Computed values

We ran DFT-r2SCAN on an O atom (neighbours Ga at 1.83 Å (which has 4 O), Ga at 1.87 Å (4 O), Zn at 1.95 Å (3 O); 3.08 Å from the defect) at interstitial H (charge -1; as H on metal; nearest metals Zn at 1.7 Å, Zn at 1.7 Å, Ga at 2.8 Å, Ga at 3.0 Å and Ga at 3.4 Å) in amorphous multicomponent oxide with In, Ga and Zn cations in a mole ratio of 1:3:2 (remark: not checked against measurements; a learned potential made the glass; usually not the lowest form at this charge; without the cell's charged background, about 0.2 eV higher per unit of positive charge; with the core hole its sign may differ) and found that its initial-state ΔBE(O 1s) vs. the O mean in the defect-free film is 0.21 eV and its initial-state O 1s core-level shift (CLS) from the same atom's binding energy in the pristine structure is -0.42 eV.
We ran DFT-r2SCAN on an O atom (bonded to 2 In and 1 Ga; 2.34 Å from the defect) at an O vacancy holding two H (charge +2; as one H on metal and a hydroxyl; the missing O was bonded to 2 In, 1 Ga and 1 Zn; nearest metals In at 2.1 Å, Zn at 2.2 Å, In at 2.2 Å, Ga at 2.4 Å and Ga at 3.7 Å) in amorphous multicomponent oxide with In, Ga and Zn cations in a mole ratio of 10:1:1 (remark: not checked against measurements; a learned potential made the glass; without the cell's charged background, about 0.2 eV higher per unit of positive charge; with the core hole its sign may differ) and found that its initial-state ΔBE(O 1s) vs. the O mean in the defect-free film is 0.22 eV and its initial-state O 1s core-level shift (CLS) from the same atom's binding energy in the pristine structure is 0.58 eV.
We ran DFT-r2SCAN on an O atom (bonded to 3 In and 1 Ga; 3.45 Å from the defect) at interstitial H (charge +1; as a hydroxyl; nearest metals Ga at 2.4 Å, In at 2.6 Å, Ga at 2.9 Å, In at 3.0 Å and In at 3.2 Å) in indium gallium oxide (amorphous, 1 In per 1 Ga) (remark: not checked against measurements; a learned potential made the glass; without the cell's charged background, about 0.2 eV higher per unit of positive charge; with the core hole its sign may differ) and found that its initial-state ΔBE(O 1s) vs. the O mean in the defect-free film is 0.10 eV and its initial-state O 1s core-level shift (CLS) from the same atom's binding energy in the pristine structure is -0.02 eV.
When an O atom (bonded to 3 Ga; 3.52 Å from the defect) at an O vacancy holding one H (charge -1; as H on metal; the missing O was bonded to 2 Ga and 1 Zn; nearest metals Ga at 1.3 Å, Ga at 2.0 Å, Zn at 2.1 Å, Ga at 3.1 Å and Ga at 3.3 Å) in gallium zinc oxide (amorphous, 2 Ga per 1 Zn) is calculated with DFT-r2SCAN (remark: not checked against measurements; a learned potential made the glass; metals trap two of the electrons, and in HSE06 such forms are almost never as stable as charge +1; without the cell's charged background, about 0.2 eV higher per unit of positive charge; with the core hole its sign may differ), the initial-state ΔBE(O 1s) vs. the O mean in the defect-free film is 0.96 eV and the initial-state O 1s core-level shift (CLS) from the same atom's binding energy in the pristine structure is 0.06 eV.